Computed values

ScAuNiGa in P6_3mc, #186; r2SCAN; density of states within about 0.2 eV of the Fermi level 0.466 states/eV per atom
YRu3Ni2 in P6/mmm, #191; vdW-DF-cx; density of states within about 0.2 eV of the Fermi level 1.074 states/eV per atom